Computed values

diamond cubic silicon (Fd-3m), (Pt_Si + Zn_Si) complex, charge -1, spin 1/2, about Cs symmetry, nucleus: Si with 4 Si at 2.35 to 2.36 Å, 5.9 Å from the atom with the most spin, mean of 2 alike by HSE06 (remark: sensitive to the k-mesh; the isotropic part lacks core polarization) → smallest-magnitude principal value of the ²⁹Si hyperfine tensor -20.5 MHz, ²⁹Si hyperfine parameter A_2 (principal values ordered by magnitude) -21.1 MHz, ²⁹Si principal hyperfine coupling constant of largest magnitude -31.4 MHz
α-cristobalite SiO2(101) with 4.9 single silanols per nm², surface O atom (bonded to Si, and to W of the adsorbate; 0.3 Å below the adsorbate-free surface's top heavy atom) beside the adsorbed product of the step O-WCl4* + NH3 → O-WCl3(NH2)* + HCl (earlier: WCl5 binds at O-H and loses Cl as HCl), coverage 0.61 per nm² by r²SCAN on r²SCAN+rVV10 geometries (remark: the product may have lower forms) → ground-state QTAIM charge of O -1.35 e, Bader charge of O with the core hole (hole charge included) -0.82 e
baddeleyite-type hafnia, (W_Hf + H_i) complex, M_tot = 1 μ_B at q = 0, M_tot = 2 μ_B at q = -1 by r2SCAN (remark: such values missed their lab check) → structural relaxation energy of the q = 0 state from the atomic positions of the q = -1 state 1.27 eV, S (q = 0, from the q = -1 geometry) 34, 1D effective phonon energy ħΩ, charge 0, 0/-1 CCD 33 meV, 1D effective phonon energy ħΩ, charge -1, 0/-1 CCD 26 meV
reaction HCOOH* → HCO* + OH* on Ir(111) precovered with 1.9 hfac per nm², 1.61 nm² cell, hfac: hexafluoroacetylacetonate by rev-vdW-DF2 (remark: not checked against measurements; the layer rearranges into a higher form than its reference, and a lower one may exist) → reaction energy with each species adsorbed separately 0.11 eV
underdense amorphous InGaZnO4 of density 4.75 g/cm³, O atom (bonded to 2 In and 1 Ga; 3.85 Å from the defect) at an O vacancy with one H 4.1 Å away (charge +1; as H on metal; the missing O was bonded to 2 Ga and 1 Zn; the metals nearest to the vacant site are Zn at 2.0 Å, Ga at 2.5 Å, Ga at 3.3 Å, In at 3.6 Å and In at 3.7 Å) by r2SCAN (remark: not checked against measurements; a learned potential made the glass; includes a lasting rearrangement of the glass; without the cell's charged background, about 0.2 eV higher per unit of positive charge; with the core hole its sign may differ) → O 1s XPS binding energy shift (initial-state approximation) referenced to the mean of all O sites in the defect-free film -0.39 eV, ΔE_B(O 1s, initial state) with respect to the same site in the defect-free cell 0.06 eV
elementary step CH3CH2OH* → CH3CHOH* + H* on CH2CHCH2-covered Mo(110) with 2.7 preadsorbed CH2CHCH2 per nm², 1.12 nm² of surface per periodic cell by harmonic transition-state theory on optB88-vdW//rev-vdW-DF2 (remark: the same calculation in rev-vdW-DF2 missed its lab check on clean surfaces' barriers; any barrier to entering the layer is left out) → decadic logarithm of the reactive sticking coefficient at 300 °C in the absence of blocking by the layer -3.2
hydroxylated wurtzite ZnO(0001) with a bridging OH density of 5.6 × 10¹⁴ cm⁻², surface Zn atom (bonded to 4 O; 1.3 Å below the adsorbate-free surface's top heavy atom; one of 3 alike) beside intact adsorbed Si2H6, adsorbed at an areal density of 0.92/nm² by PBEsol ΔSCF on r²SCAN+rVV10 geometries (remark: its lab check passed, but had no case like this; the slab has an unscreened polarization field; the slab's own field lowers the top's lines by roughly 0.2 eV against the substrate's; at best metastable, as a reacted form is lower; a bond of the surface opens) → Zn 2p3/2 binding energy shift relative to the substrate peak 0.52 eV
O-precovered Rh(211) (5.6 O per nm²) with adsorbed CHCCCHCHC, 1.07 nm² of surface per periodic cell by r²SCAN+rVV10//rev-vdW-DF2 (remark: the same calculation in rev-vdW-DF2 missed its lab check on clean surfaces; the layer rearranges into a higher form than its reference, and a lower one may exist; the search may have missed a lower arrangement of the layer; the slab's lower magnetic state isn't used) → formation energy (reference species: CH4(g), H2(g)) 7.73 eV, E_ads − E_ads(clean surface), positive if weaker 1.27 eV
hafnon (hafnium orthosilicate), (Ti_Hf + H_i) complex, most stable geometry for each charge state by DD-r²SCAN (remark: not checked against measurements) → lowest principal value of the defect elastic dipole, q = +1, Fermi energy at the valence-band maximum (expansion positive) -11.1 eV, median eigenvalue of P_ij for q = +1 and E_F = E_v (positive = lattice expansion) -6.4 eV, largest principal value of the elastic dipole tensor in charge state +1 with the Fermi level at the VBM (positive for lattice expansion) -2.5 eV
amorphous oxide with a metal composition of In:Ga:Zn = 2:3:1, O atom (bonded to 2 In and 1 Ga; 3.42 Å from the defect) at interstitial H (charge -1; as H on metal; nearest metals Ga at 1.9 Å, In at 1.9 Å, Ga at 3.0 Å, Ga at 3.2 Å and Ga at 3.3 Å) by r2SCAN (remark: such values missed their lab check; a learned potential made the glass; usually not the lowest form at this charge) → C_Q(¹⁷O) 2.79 MHz, η (EFG) 0.35
wurtzite AlN (P63mc), Ge on Al's site next to interstitial N, charge +1, spin 1/2, about Cs symmetry by DD-PBE0 on HSE06 geometries → N↑ − N↓ summed over all Al atoms 0.07 electrons, N↑ − N↓ summed over all Ge atoms 0.00 electrons, N↑ − N↓ summed over all N atoms 0.94 electrons
H diffusion along the coherent interface of Ir(111) with Ru(0001), 1:1 lattice match, 0° rotation, strains of 0.5% and 0.5% in Ru by r2SCAN (remark: this method missed its lab check; an idealized interface) → ΔE_sub of H relative to the most stable H state there 1.06 eV
SiH3I adsorbed on Co/Si-terminated CoSi2(110) by RPBE//rev-vdW-DF2 (remark: the same calculation in rev-vdW-DF2 missed its lab check) → adsorption energy E_ads (negative = bound) -0.54 eV, energy of formation from SiH4(g), HI(g) and H2(g) -1.16 eV
Ge(111), with one H on each top Ge atom, etch step I(g) → I (on its neighbour Ge), with the surface's Ge-Ge parted (the first reaction of I• near the Ge-Ge back bond of (*Ge)GeI3; once the site has reacted with 2 HI), 1.25 nm² cell by HSE06-D3(BJ)//r²SCAN+rVV10 (remark: not checked against measurements; without the halogen atom's spin-orbit coupling) → adsorption energy of the reactant in the initial state, negative when bound -0.74 eV
TiN(100) surface without adsorbates, reaction SiH2(NEt2)2 → SiH2(NEt2)* + NEt2* (dissociative adsorption), cell cross-section 1.16 nm² parallel to the surface by r²SCAN+rVV10 (remark: not checked against measurements; its electronic state is in doubt) → ΔE_ads before reaction (negative if bound) -2.74 eV, E_rxn (product vs. separated reactants) -1.53 eV
3C-silicon carbide (F-43m), point defect Au_Si, M_tot = 2 μ_B at q = +1, M_tot = 3 μ_B at q = 0 by DD-r²SCAN + one-dimensional multiphonon theory with HSE06 coupling (remark: from an extrapolated curve; such values missed their lab check badly, and real capture can be far faster) → σ_p (direct multiphonon, 300 K, q = 0) 1.2e-16 cm²